Within PBEsol+DMFT at 600 K with no U on the anions, paramagnetic, at long wavelengths, CsGdCoO<sub>3</sub> in Cmcm is found to have a static electronic refractive index (DFT+DMFT) of 1.972.
Li<sub>3</sub>Mn<sub>2</sub>Cl<sub>8</sub> in P2/c (double counting: following, bands: r2scan, kelvin: 600, wavelength: 633) was studied in r2SCAN+DMFT at 600 K with no U on the anions, paramagnetic, at long wavelengths, where its static electronic refractive index (DFT+DMFT) equals 1.859.
alpha-NiMoO<sub>4</sub> in C2/m was studied in r2SCAN+DMFT at 600 K with no U on the anions, paramagnetic, at long wavelengths, where its static electronic refractive index (DFT+DMFT) equals 2.28.
Mn2Te3O8 in C2/c was studied in r2SCAN+DMFT at 600 K with no U on the anions, paramagnetic, at long wavelengths, where its static electronic refractive index (DFT+DMFT) equals 2.107.
Within r2SCAN+DMFT at 600 K with no U on the anions, paramagnetic, at long wavelengths, CaMnTe<sub>2</sub> in P-4m2 is found to have a static electronic refractive index (DFT+DMFT) of 2.21.
SrV<sub>3</sub>O<sub>7</sub> in Pmmn was studied in r2SCAN+DMFT at 600 K with no U on the anions, paramagnetic, at long wavelengths, where its static electronic refractive index (DFT+DMFT) equals 2.11.
Within PBEsol+DMFT at 600 K with no U on the anions, paramagnetic, at long wavelengths, SrCo<sub>2</sub>(PO<sub>4</sub>)<sub>2</sub> in P-3 is found to have a static electronic refractive index (DFT+DMFT) of 1.651.
Within r2SCAN+DMFT at 600 K with no U on the anions, paramagnetic, at long wavelengths, ZrVO<sub>4</sub> in P2/c is found to have a static electronic refractive index (DFT+DMFT) of 2.67.
Mn<sub>2</sub>CrSbO<sub>6</sub> in R3 (double counting: following, bands: pbesol, kelvin: 600, wavelength: 633) was studied in PBEsol+DMFT at 600 K with no U on the anions, paramagnetic, at long wavelengths, where its static electronic refractive index (DFT+DMFT) equals 2.166.
Within PBEsol+DMFT at 600 K with no U on the anions, paramagnetic, at long wavelengths, hematite (Fe<sub>2</sub>O<sub>3</sub>) is found to have a static electronic refractive index (DFT+DMFT) of 1.95. In experiments on it, the refractive index is 2.988 (hematite).
MgNi<sub>4</sub>O<sub>8</sub> in R-3m was studied in r2SCAN+DMFT at 600 K with no U on the anions, paramagnetic, at long wavelengths, where its static electronic refractive index (DFT+DMFT) equals 3.057.
Within PBEsol+DMFT at 600 K with no U on the anions, paramagnetic, at long wavelengths, cadmium ferrite (CdFe<sub>2</sub>O<sub>4</sub>) is found to have a static electronic refractive index (DFT+DMFT) of 2.05. In experiments on CdFe2O4 (Fd-3m), the refractive index is 2.39 (at 589 nm).